Simulation summary

[GGA-PBEsol] InBN2 (space group P3m1, No. 156), at 4 GPa: a-axis length = 3.006 Å, unit cell dimension c = 5.169 Å, density = 6.310 g/cm3, mean distance to the closest neighbouring atom = 1.692 Å, average distance from the In site to its 4 nearest neighbors = 2.063 Å